| Formula | Space group | Method | Cell length a [Å] | Length of lattice vector b [Å] | Unit-cell edge length c [Å] |
|---|---|---|---|---|---|
| Ca2Cu3Ga2 | C2/m | DFT (r2SCAN) | 10.76 | 4.026 | 6.915 |